{"formula": "Ag₂PdBr₂Cl₂", "sg": "Cmce", "xc": "HSE06", "calculated E_g (direct) [eV]": 2.05, "calculated band gap in the presence of spin-orbit coupling [eV]": 1.94}
{"formula": "MgC2O4·2H2O", "sg": "Fddd", "xc": "HSE06", "calculated E_g (direct) [eV]": 5.79, "calculated band gap in the presence of spin-orbit coupling [eV]": 5.62}
{"formula": "FrEuMo₂O₈", "sg": "P-3m1", "xc": "r2SCAN+U", "magnitude of the Eu spin magnetic moment with spin-orbit coupling [μ_B]": 5.88, "total spin mag. moment incl. SO coupling [μB per formula unit]": 5.97}
{"formula": "RbCdP", "sg": "P-6m2", "xc": "r2SCAN+rVV10", "conduction-band density-of-states effective mass [mₑ]": 0.10, "300 K effective density of conduction-band states N_C [per cm³]": 8.5e+17, "energy difference between the first and second conduction bands [eV]": 1.81, "effective mass of holes [mₑ]": 0.43, "m_h* (DOS) [mₑ]": 1.3, "effective density of states for holes at T = 300 K [per cm³]": 3.5e+19}